Computed values

[one-shot HSE06 on r2SCAN+rVV10 orbitals and geometries] (001) slab in vacuum with 2 cation layers cleaved from bulk θ-Al2O3 (space group C2/m), pristine surface, indexed using lattice parameters 11.8, 2.9 and 5.6 Å (remark: not checked against measurements): energy of the crystal that it was cut from relative to the bulk α (corundum, R-3c) phase = 45.1 meV per cation